{"formula": "amorphous InGaZnO4 of low density (4.75 g/cm³)", "case": "O atom (bonded to 2 Ga and 1 Zn; 2.89 Å from the defect) at an O vacancy holding two H (charge 0; as two H on metals; the missing O was bonded to 1 In, 1 Ga and 1 Zn; nearest metals Ga at 2.0 Å, Zn at 2.2 Å, In at 2.2 Å, Ga at 3.0 Å and Zn at 3.7 Å)", "xc": "HSE06 on r2SCAN geometries", "remark": "such values missed their lab check; a learned potential made the glass", "¹⁷O quadrupole coupling constant (C_Q) [MHz]": 4.92}
{"formula": "isolated neutral He–Pb atom pair", "case": "lowest electronic state found, classical scattering, repulsive part of the potential, Pb projectile on a stationary He target, lab-frame energy", "xc": "scalar-relativistic r2SCAN", "remark": "not checked against measurements", "nuclear stopping cross-section S_n(E) at E = 5277 eV [eV Å²]": 388, "nuclear stopping cross-section S_n(E) at E = 15830 eV [eV Å²]": 593, "nuclear stopping cross-section S_n(E) at E = 52766 eV [eV Å²]": 842, "nuclear stopping cross-section S_n(E) at E = 158299 eV [eV Å²]": 1000}